Simulation summary

Formula & Symmetry & System & Functional & Result \\
\hline
W4BC & P2/c & +1.5% biaxial strain in the (100) plane, other dimensions held & DFT (r2SCAN) & mean nearest-neighbour (NN) spacing 2.143 Å; shortest bond length from W to its first coordination sphere 2.124 Å; maximum first-shell bond length around tungsten 2.191 Å \\
Cu1 Ir1 Nb2 Ti2 & No. 123 & constrained to the Zr2Ti2IrCu lattice & DFT (r2SCAN) & mean nearest-neighbour (NN) spacing 2.779 Å; Nb-site bond length averaged over the 12 nearest neighbours 2.959 Å \\
Ni1 Pd2 Si4 & No. 12 & under uniaxial strain of +1.6% in the [100] direction, other dimensions fixed & DFT (r2SCAN) & mean nearest-neighbour (NN) spacing 2.401 Å; shortest bond length from Si to its first coordination sphere 2.340 Å; maximum first-shell bond length around silicon 2.539 Å \\
Pt2 Ta1 V1 & No. 123 & constrained to the VCrPt2 lattice & DFT-PBEsol & mean nearest-neighbour (NN) spacing 2.623 Å; Ta-site bond length averaged over the 12 nearest neighbours 2.715 Å \\
MnCo2Al & Fm-3m & +1.6% biaxial strain in the (110) plane, other dimensions held & DFT-PBEsol & mean nearest-neighbour (NN) spacing 2.448 Å; shortest bond length from Al to its first coordination sphere 2.449 Å; maximum first-shell bond length around aluminum 2.473 Å \\
Ba1 Br1 F1 & No. 129 & constrained to the BaFCl lattice & DFT-PBEsol & mean nearest-neighbour (NN) spacing 2.798 Å; Br-site bond length averaged over the 9 nearest neighbours 3.292 Å \\
In3GaSb4 & I-42m & +2% uniaxial strain along [110], other dimensions held & DFT (r2SCAN) & mean nearest-neighbour (NN) spacing 2.753 Å; shortest bond length from Sb to its first coordination sphere 2.691 Å; maximum first-shell bond length around antimony 2.870 Å \\
B2 Ir3 & No. 74 & under uniaxial strain of -1.5% in the [001] direction, other dimensions fixed & DFT (r2SCAN) & mean nearest-neighbour (NN) spacing 2.105 Å; shortest bond length from Ir to its first coordination sphere 2.056 Å; maximum first-shell bond length around iridium 2.307 Å \\
Fe3 Pd5 & No. 123 & under uniaxial strain of -2.4% in the [100] direction, other dimensions fixed & DFT-PBEsol & mean nearest-neighbour (NN) spacing 2.598 Å; shortest bond length from Fe to its first coordination sphere 2.592 Å; maximum first-shell bond length around iron 2.702 Å \\
C2Cl4N3P & Cmcm & +1% biaxial strain in the (001) plane, other dimensions held & HSE06+D3 & mean nearest-neighbour (NN) spacing 1.553 Å; shortest bond length from P to its first coordination sphere 1.607 Å; maximum first-shell bond length around phosphorus 1.607 Å \\
Au2 Ga1 Mn1 & No. 225 & constrained to the MnRh2Ga lattice & DFT (r2SCAN) & mean nearest-neighbour (NN) spacing 2.610 Å; Au-site bond length averaged over the 8 nearest neighbours 2.610 Å \\
Pt1 Ru1 Ti1 Zn1 & No. 119 & constrained to the TiCoPtZn lattice & DFT-PBEsol & mean nearest-neighbour (NN) spacing 2.589 Å; Ru-site bond length averaged over the 8 nearest neighbours 2.589 Å \\
CsH5P2O8 & P-1 & +3% biaxial strain in the (100) plane, other dimensions held & DFT (r2SCAN) & mean nearest-neighbour (NN) spacing 1.330 Å; shortest bond length from H to its first coordination sphere 0.971 Å; maximum first-shell bond length around hydrogen 1.050 Å \\
Fe2 Ni3 Pd2 & No. 12 & +1.6% equibiaxial strain in (001), other strain components zero & DFT-PBEsol & mean nearest-neighbour (NN) spacing 2.525 Å; shortest bond length from Fe to its first coordination sphere 2.507 Å; maximum first-shell bond length around iron 2.712 Å \\
Au4 V1 & No. 12 & [010], [100] shear strain component = +1.2% & DFT (r2SCAN) & mean nearest-neighbour (NN) spacing 2.821 Å; shortest bond length from Au to its first coordination sphere 2.816 Å; maximum first-shell bond length around gold 3.021 Å \\
Al5 Pt3 Ti1 & No. 44 & under uniaxial strain of +3% in the [100] direction, other dimensions fixed & DFT (r2SCAN) & mean nearest-neighbour (NN) spacing 2.576 Å; shortest bond length from Ti to its first coordination sphere 2.574 Å; maximum first-shell bond length around titanium 2.606 Å \\